DFT results

Crystal & Case & Method & Remark & Harmonic wavenumber of the guest with the glass held still (highest mode) [cm-1] & Harmonic wavenumber of the guest with the glass held still (2nd highest mode) [cm-1] & Harmonic wavenumber of the guest with the glass held still (3rd highest mode) [cm-1] & Harmonic wavenumber of the guest with the glass held still (4th highest mode) [cm-1] & Harmonic wavenumber of the guest with the glass held still (5th highest mode) [cm-1] \\
\hline
GeSe$_{2}$ in the amorphous state & one CO molecule, transition state at a single cell's bottleneck: centre to nearest atom of the empty glass 2.36 Å, shortest guest–glass separation O···Se 3.06 Å & r2SCAN+rVV10 & a learned potential made the glass; one of the path's saddles is unconfirmed, so the barrier may be too low & 2110 & 190 & 160 & 120 & 90 \\